Computed values

crystal  case  theory  remark  result
bare Ru(0001)  surface Ru atom (bonded to 9 Ru, and to F of the adsorbate; level with the adsorbate-free surface's top heavy atom; one of 4 alike) beside intact adsorbed WF6, coverage 0.99 per nm²  PBEsol ΔSCF on r²SCAN+rVV10 geometries  its lab check passed, but had no case like this  Fermi-referenced Ru 3d5/2 XPS binding energy calibrated to a single measured peak 279.81 eV; ruthenium 3d5/2 core-electron binding energy shift (ΔCEBE) from the same level in the substrate -0.18 eV
bare RuAl(110) surface  surface Ru atom (bonded to H, 6 Al and 4 Ru, and to Si of the adsorbate; 0.1 Å above the adsorbate-free surface's top heavy atom; one of 2 alike) beside reacted SiH3(NEt2) (split into C4H11NSi (on Al and Ru) and 2 × H (on Ru)), adsorption density 1.00 nm⁻²  RPBE ΔSCF on r²SCAN+rVV10 geometries  its lab check passed, but had no case like this; its calibration, in a metal, may not carry over; other products may be lower  Fermi-referenced Ru 3d5/2 XPS binding energy calibrated to a single measured peak 278.98 eV
pristine monoclinic ZrO2(-111)  Ru atom (bonded to 10 C) of intact adsorbed Ru(EtCp)2, adsorption density 0.75 nm⁻²  HSE06 ΔSCF on r²SCAN+rVV10 geometries  its lab check passed, but had no case like this; its calibration, in a metal, may not carry over; less sure for a transition metal in a compound  E_B(Ru 3d5/2) (adsorbate-free surface E_vac = 0, calibrated to one experimental line) 285.60 eV